Computed values

atomic phosphorus adsorbed on rhodium (111)
functional: rev-vdW-DF2
smallest bond length between P of the adsorbate and Rh of the surface: 2.25 Å